Compound	Functional	Largest ratio of the squared effective piezoelectric coefficient e$_{31}$,f to the absolute permittivity [GPa]	d$_{h}$ [pC/N]	Maximum shear-mode piezoelectric charge coefficient [pC/N]	Highest piezoelectric coupling k² for thickness-shear vibration [%]
α-MnMoO$_{4}$	a symmetry test for piezoelectricity	0.0	0.0	0.0	0.0